Simulation summary

r2SCAN predicts that monoclinic CuGe$_2$As$_3$ (001) (space group Cc) (remark: on the CuGe2 side of (001), next to Ge) has a DFT-r2SCAN reaction barrier for H$_2$O dissociation from the adsorbed molecular precursor of 0.79 eV, a r2SCAN E$_{act}$ for surface dissociation of H$_2$O (gas-phase initial state) of 0.47 eV, a final-state energy for H$_2$O dissociation onto adjacent sites (r2SCAN) of -0.86 eV and a r2SCAN transition-state energy for H$_2$O dissociation of 0.468 eV.

HSE06 gives triclinic CaAs$_2$P (space group P-1) a calculated E$_g$^dir of 0.17 eV and a calculated E$_g$^SOC of 0.17 eV.